La2Pd3PtZn4 [P-4m2] | DFT (r2SCAN) | enthalpy of formation: -0.7 eV atom⁻¹
Ru4Al3B2 [P4/mmm] | DFT (r2SCAN) | average Bader volume of Ru: 18.1 Å^3 | average Bader volume of Al: 5.6 Å^3 | average Bader volume of B: 7.9 Å^3
whewellite (CaC2O4·H2O) | r²SCAN+rVV10 | closest H–O contact distance: 0.97 Å | closest C–O contact distance: 1.25 Å | closest Ca–O contact distance: 2.39 Å
tetragonal Ba2GaZn7 [P-4m2, No. 115] | DFT (r2SCAN) | real dielectric function ε1(633 nm): -12 | imaginary part of the dielectric function at 633 nm: 21
trigonal Ba6Br2IN3 [P-3m1, No. 164] | r²SCAN+rVV10 | ⟨q_Bader⟩(Ba): 1.34 e | ⟨q_Bader⟩(N): -1.86 e | ⟨q_Bader⟩(I): -0.79 e | ⟨q_Bader⟩(Br): -0.82 e
hexagonal Ga3Ti5Zr [P6_3/mcm, No. 193] | DFT (r2SCAN) | Zr 4d projected DOS at the Fermi level (states/eV per Zr atom): 0.90 | Ti 3d projected DOS at the Fermi level (states/eV per Ti atom): 1.03 | Ga 4s projected DOS at the Fermi level (states/eV per Ga atom): 0.016 | Ga 4p projected DOS at the Fermi level (states/eV per Ga atom): 0.15
tetragonal CuInTi2 [I4/mmm, No. 139] | DFT (r2SCAN) | average Bader volume of Ti: 14.2 Å^3 | average Bader volume of Cu: 15.7 Å^3 | average Bader volume of In: 22.4 Å^3
tetragonal As2RuSrTa [I-4m2, No. 119] | DFT (r2SCAN) | Sr 4d projected DOS at the Fermi level (states/eV per Sr atom): 0.17 | Ta 5d projected DOS at the Fermi level (states/eV per Ta atom): 0.79 | Ru 4d projected DOS at the Fermi level (states/eV per Ru atom): 1.09 | As 4s projected DOS at the Fermi level (states/eV per As atom): 0.026 | As 4p projected DOS at the Fermi level (states/eV per As atom): 0.19
rhombohedral GeP3 [R-3m, No. 166] | DFT (r2SCAN) | elastic constant C11: 166 GPa | elastic constant C12: 42.9 GPa | elastic constant C13: 28.4 GPa | elastic constant C33: 45.5 GPa | elastic constant C44: 30.3 GPa | elastic constant C14: 9.8 GPa
Ti3VSe8 [R-3m] | r²SCAN+rVV10 | maximum sphere-projected spin moment: 1.32 μB
LaNi3B [Imma] | DFT (r2SCAN) | bulk resistivity times mean free path along the axis where the product is largest: 34.5 ×10⁻¹⁶ Ω m²
orthorhombic GaNiZn [Amm2, No. 38] | DFT (r2SCAN) | volume-normalized absorption cross section of a small nanosphere in water (400–700 nm): 21 μm²/μm³ | volume-normalized absorption cross section of a small nanosphere in water (700–1350 nm): 6.9 μm²/μm³
CuInSe2 [I-42m] | r²SCAN+rVV10 shifted to the HSE06 gap | long-wavelength index of refraction: 2.62 | high-frequency dielectric constant: 6.89 | refractive index n (λ = 589 nm): 2.89 | Δn (long-wavelength limit): 0.088 | Δn(589 nm): 0.161 | direct absorption onset at α = 1 μm⁻¹: 2.46 eV [lab value: CuInSe2 (chalcopyrite, I-42d): refractive index = 2.7 (at 1400 nm, 300 K), electronic permittivity = 8.1 (300 K)]
tetragonal PtSrZn6 [P4/mmm, No. 123] | DFT (r2SCAN) | Sr 4d projected DOS at the Fermi level (states/eV per Sr atom): 0.86 | Pt 5d projected DOS at the Fermi level (states/eV per Pt atom): 0.22 | Zn 3d projected DOS at the Fermi level (states/eV per Zn atom): 0.008
tetragonal Hf3Te2 [I4/mmm, No. 139] | r²SCAN+rVV10 | bulk resistivity times mean free path along the axis where the product is largest: 150 ×10⁻¹⁶ Ω m²
LaRuGe2 [Pnma] | DFT (r2SCAN) | Ge 4s PDOS per atom integrated over occupied states: 1.3 | DOS-weighted average of E − EF over occupied Ge 4s states: -8.75 eV | Ge 4p PDOS per atom integrated over occupied states: 2.7 | DOS-weighted average of E − EF over occupied Ge 4p states: -3.01 eV
trigonal Ga4In2O9 [P-3c1, No. 165] | DFT (r2SCAN) | energy separation between the two highest valence bands: 0.00 eV
orthorhombic Ca2CdPt2 [Immm, No. 71] | DFT (r2SCAN) | absorptive part of the interband relative permittivity at 3 eV: 9.2 | absorptive part of the interband relative permittivity at 5 eV: 5.5
tetragonal PtRuSn2Ta2 [I-42d, No. 122] | r²SCAN shifted to the HSE06 gap | index of refraction at 589 nm for light polarized perpendicular to the c-axis: 5.46 | index of refraction along c at a wavelength of 589 nm: 5.42
C16H24N6O8 [P-1] | r²SCAN+rVV10 | elastic constant C24: 16.0 GPa | elastic constant C25: 14.1 GPa | elastic constant C26: 2.8 GPa | elastic constant C34: 25.9 GPa | elastic constant C35: 27.9 GPa | elastic constant C36: 10.9 GPa
orthorhombic Al2GaGe2IrSc3 [Amm2, No. 38] | DFT (r2SCAN) | reflectance at 450 nm: 50 % | reflectance at 550 nm: 50 % | reflectance at 633 nm: 48 % | reflectance at 650 nm: 47 %
monoclinic Cs2SeSnTe2 [C2/m, No. 12] | r²SCAN+rVV10 | atomic volume: 44 A^3/atom
orthorhombic B6Os8Y3 [Fmmm, No. 69] | DFT (r2SCAN) | Y 4d PDOS per atom integrated over occupied states: 2.0 | DOS-weighted average of E − EF over occupied Y 4d states: -2.75 eV | Os 5d PDOS per atom integrated over occupied states: 6.9 | DOS-weighted average of E − EF over occupied Os 5d states: -3.10 eV | B 2p PDOS per atom integrated over occupied states: 2.5 | DOS-weighted average of E − EF over occupied B 2p states: -4.25 eV
monoclinic Ga2MnO4 [C2/m, No. 12] | r²SCAN+U | electron density-of-states effective mass: 0.30 m0 | conduction band effective density of states Nc at room temperature: 4.2e+18 per cm³ | gap to the next-higher conduction band in the same spin channel: 2.60 eV | mh*: 2.6 m0 | hole DOS mass mdh: 9.5 m0 | effective density of states for holes at room temperature: 7.4e+20 per cm³